{"compound": "hexagonal La2O3", "space_group": "P-3m1", "system": "Ge on La's site, charge 0, spin 1/2, about C3v symmetry, nucleus: La with 7 O at 2.36 to 2.76 Å, 3.91 Å from the atom with the most spin, mean of 6 alike", "method": "PBEsol on HSE06 geometries", "remark": "this charge is never the stable one; the isotropic part lacks core polarization", "A_iso(¹³⁹La) [MHz]": 10.5, "anisotropic ¹³⁹La hyperfine coupling constant b (A∥ = a + 2b) [MHz]": 1.49}